{"compound": "gas-phase reaction IrCp(vtms)(CO) → IrCp(vtms) + CO", "system": "vtms: vinyltrimethylsilane", "method": "a collision-limit estimate on PBE0-D3(BJ)", "remark": "not checked against measurements", "log10 of the upper-bound first-order rate constant (s⁻¹) in the high-pressure limit at 200 °C": -7.8, "log10 of the upper-bound first-order rate constant (s⁻¹) in the high-pressure limit at 300 °C": -3.3, "log10 of the upper-bound first-order rate constant (s⁻¹) in the high-pressure limit at 400 °C": -0.2}
{"compound": "gas-phase reaction IrF2 → IrF + F", "method": "a collision-limit estimate on ωB97M-V//PBE0-D3(BJ)", "remark": "not checked against measurements; unsure, as CCSD(T) disagrees; spin-orbit coupling is treated only roughly", "log10 of the upper-bound first-order rate constant (s⁻¹) in the high-pressure limit at 200 °C": -37.6, "log10 of the upper-bound first-order rate constant (s⁻¹) in the high-pressure limit at 300 °C": -28.1, "log10 of the upper-bound first-order rate constant (s⁻¹) in the high-pressure limit at 400 °C": -21.5}
{"compound": "gas-phase reaction WOF4(NCMe) → WOF4 + MeCN", "system": "NCMe: acetonitrile", "method": "a collision-limit estimate on PBE0-D3(BJ)", "remark": "not checked against measurements", "log10 of the upper-bound first-order rate constant (s⁻¹) in the high-pressure limit at 200 °C": 8.6, "log10 of the upper-bound first-order rate constant (s⁻¹) in the high-pressure limit at 300 °C": 10.0, "log10 of the upper-bound first-order rate constant (s⁻¹) in the high-pressure limit at 400 °C": 10.9}
{"compound": "the gas-phase reaction Ru(iPr-amd)3 → Ru(iPr-amd)2 + iPr-amd", "system": "iPr-amd: N,N'-diisopropylacetamidinato", "method": "a collision-limit estimate on ωB97M(2)//PBE0-D3(BJ)", "remark": "not checked against measurements", "log10 of the upper-bound first-order rate constant (s⁻¹) in the high-pressure limit at 200 °C": -13.5, "log10 of the upper-bound first-order rate constant (s⁻¹) in the high-pressure limit at 300 °C": -7.1, "log10 of the upper-bound first-order rate constant (s⁻¹) in the high-pressure limit at 400 °C": -2.7}
{"compound": "gas-phase reaction YCp2(SMe) → YCp2 + SMe", "method": "a collision-limit estimate on ωB97M(2)//PBE0-D3(BJ)", "remark": "not checked against measurements", "log10 of the upper-bound first-order rate constant (s⁻¹) in the high-pressure limit at 200 °C": -23.2, "log10 of the upper-bound first-order rate constant (s⁻¹) in the high-pressure limit at 300 °C": -15.9, "log10 of the upper-bound first-order rate constant (s⁻¹) in the high-pressure limit at 400 °C": -10.7}
{"compound": "gas-phase reaction FeI → Fe + I", "method": "a collision-limit estimate on ωB97M(2)//PBE0-D3(BJ)", "remark": "not checked against measurements; a ground state's spin is unsure", "log10 of the upper-bound first-order rate constant (s⁻¹) in the high-pressure limit at 200 °C": -10.5, "log10 of the upper-bound first-order rate constant (s⁻¹) in the high-pressure limit at 300 °C": -6.1, "log10 of the upper-bound first-order rate constant (s⁻¹) in the high-pressure limit at 400 °C": -3.0}
{"compound": "gas-phase reaction GaBr3(AsH3) → GaBr3 + AsH3", "method": "a collision-limit estimate on PBE0-D3(BJ)", "remark": "not checked against measurements", "log10 of the upper-bound first-order rate constant (s⁻¹) in the high-pressure limit at 200 °C": 11.3, "log10 of the upper-bound first-order rate constant (s⁻¹) in the high-pressure limit at 300 °C": 12.4, "log10 of the upper-bound first-order rate constant (s⁻¹) in the high-pressure limit at 400 °C": 13.1}
{"compound": "gas-phase reaction AlMe2Cl(thf) → AlMe2Cl + THF", "system": "thf: tetrahydrofuran", "method": "a collision-limit estimate on CCSD(T)//PBE0-D3(BJ)", "remark": "not checked against measurements", "log10 of the upper-bound first-order rate constant (s⁻¹) in the high-pressure limit at 200 °C": 6.1, "log10 of the upper-bound first-order rate constant (s⁻¹) in the high-pressure limit at 300 °C": 8.3, "log10 of the upper-bound first-order rate constant (s⁻¹) in the high-pressure limit at 400 °C": 9.8}